First-principles data

Compound & System & Method & Remark & Result \\
\hline
reaction Ta((CH3)3CN)(N(CH3)2)2(NH)* → Ta((CH3)3CN)(N(CH3)2)2N* + H* on N-terminated ε-TaN(10-11) & - & RPBE//rev-vdW-DF2 & this method puts whole depositions too far uphill & reaction energy (each species adsorbed separately) -0.84 eV \\
(100)-oriented β-ZrF₄ surface & ligand transfer F* + SiCl4 → Cl* + SiFCl3, which hands Cl to a top Zr atom (originally bonded to 6 F), in-plane supercell area: 1.54 nm2 & ωB97M-V//r²SCAN+rVV10 & not checked against measurements; the product has a lower form & reaction energy (from the separated reactants to the separated products) 0.08 eV; desorption energy of the gaseous product 0.79 eV \\